Calculated properties

We ran DFT (r2SCAN) on Ca2 Pt2 Sn1 (Immm, #71) and found that its average Bader volume of Ca is 13.9 Å³, its average Bader volume of Pt is 28.9 Å³ and its average Bader volume of Sn is 27.4 Å³. We ran r2SCAN+rVV10 on O8 Ra1 Re2 (P-3m1, #164) and found that its average Bader volume of Ra is 31.1 Å³, its average Bader volume of Re is 11.4 Å³ and its average Bader volume of O is 18.2 Å³. When GaAl4Sb5 (Imm2) is calculated with r2SCAN+rVV10, the average Bader volume of Ga is 20.5 Å³, the average Bader volume of Al is 10.1 Å³ and the average Bader volume of Sb is 45.9 Å³. We ran r2SCAN+U on F8 Np1 Rb2 Tl1 (I-4m2, #119) and found that its average Bader volume of Rb is 25.3 Å³, its average Bader volume of Tl is 29.2 Å³, its average Bader volume of Np is 14.3 Å³ and its average Bader volume of F is 15.4 Å³.